At the HSE12 level, magnesium selenide in R3m, no. 160 (+1.6% uniaxial strain along [1-100], other dimensions held) shows a calculated smallest direct gap of 3.853 eV. In the lab, unstrained MgSe (zinc blende, F-43m) shows a band gap of 4.05 eV (300 K).
According to HSE12, MgSnSe<sub>2</sub> in R-3m, no. 166 has a calculated smallest direct gap of 1.098 eV.